{"compound": "orthorhombic W₆PbGe₂P₃", "space_group": "Cmm2, No. 35", "method": "HSE06", "formation energy from the elements [eV per atom]": 0.13}